With r2SCAN, we obtain for the (20-1) surface plane of LaY₃O₆ in C2, monoclinic (YO₃ termination above 2 La and, on the other side, LaO₂ termination above Y₂O) a mean specific surface energy of 1.12 J/m2, a position of filled surface states above the valence band edge of 0.24 eV, an energy separation of unfilled surface states below the conduction-band bottom of 0.58 eV and a mean tensile surface stress averaged over in-plane directions of 0.6 N/m.
With r2SCAN, we obtain for the (110) surface plane of Y₂Si₉B₃₆C in Cm, monoclinic (B termination above SiB₂ and, on the other side, Y termination above SiB) a mean specific surface energy of 2.54 J/m2 and a mean tensile surface stress averaged over in-plane directions of 1.4 N/m.
Calculations on the (101) surface plane of Ti₃Pt₄Bi₂Sb₂ in I-42m, tetragonal (Bi termination above Pt and, on the other side, Pt termination above Sb) with r2SCAN yield a mean specific surface energy of 1.33 J/m2 and a mean tensile surface stress averaged over in-plane directions of 1.2 N/m.
Calculations on the (11-21) surface plane of YRhIn in P-62m, hexagonal (RhIn termination above Y and, on the other side, 2 Rh termination above 2 Y) with r2SCAN yield a mean specific surface energy of 1.16 J/m2 and a mean tensile surface stress averaged over in-plane directions of 1.2 N/m.
With r2SCAN, we obtain for the (001) surface plane of LaPd₂O₄ in I4₁/a, tetragonal (half a layer of O termination above La and, on the other side, half a layer of O termination above 2 Pd) a mean specific surface energy of 1.85 J/m2 and a mean tensile surface stress averaged over in-plane directions of -0.5 N/m.
With r2SCAN, we obtain for the (100) surface plane of Ti₂In₅ in P4/mbm, tetragonal (In termination above In and Ti and, on the other side, In termination above Ti) a mean specific surface energy of 1.05 J/m2 and a mean tensile surface stress averaged over in-plane directions of 1.0 N/m.
With r2SCAN, we obtain for the (11-21) surface plane of CaPdPb in P-62m, hexagonal (2 Pd termination above 2 Ca and, on the other side, Pd termination above Pb) a mean specific surface energy of 0.74 J/m2 and a mean tensile surface stress averaged over in-plane directions of 1.0 N/m.
With r²SCAN+U, we obtain for the (010) surface plane of CuFeO(PO₄) in Pnma, orthorhombic (half a layer of Cu termination above O) a mean specific surface energy of 1.08 J/m2 and a mean tensile surface stress averaged over in-plane directions of 0.4 N/m.